First-principles data

tetragonal rutile tin dioxide, Zn replacing Sn complexed with the O vacancy, charge +1, spin 1/2, about Cs symmetry, nucleus: Sn with 5 O at 1.95 to 2.04 Å, 3.93 Å from the atom with the most spin
functional: DFT-HSE06
remark: the isotropic part lacks core polarization
isotropic ¹¹⁹Sn hyperfine coupling a: 10.7 MHz
axial ¹¹⁹Sn hyperfine coupling b (A∥ = a + 2b): -0.29 MHz